Simulation summary

Task: estimate the rev-vdW-DF2 result for the reaction WBr5(g) + 5/4 CH3OH(g) → W(s) + 5/4 CO(g) + 5 HBr(g) (remark: this method missed its lab check, putting depositions too far uphill).
Answer: ΔE_rxn (electronic) 2.89 eV, thermodynamic driving force as ΔG of reaction at 200 °C, each gas at 1 bar -0.26 eV, thermodynamic driving force as ΔG of reaction at 300 °C, each gas at 1 bar -0.79 eV and thermodynamic driving force as ΔG of reaction at 400 °C, each gas at 1 bar -1.31 eV

Q: What does rev-vdW-DF2 give for the reaction TiCl4(g) + 11/2 SiH4(g) → TiSi2(s) + 1/2 SiCl2(g) + 3 SiH3Cl(g) + 13/2 H2(g) (remark: this method missed its lab check, putting depositions too far uphill)?
A: The ΔE_rxn (electronic) is 0.35 eV, the thermodynamic driving force as ΔG of reaction at 200 °C, each gas at 1 bar is -1.67 eV, the thermodynamic driving force as ΔG of reaction at 300 °C, each gas at 1 bar is -2.05 eV and the thermodynamic driving force as ΔG of reaction at 400 °C, each gas at 1 bar is -2.45 eV.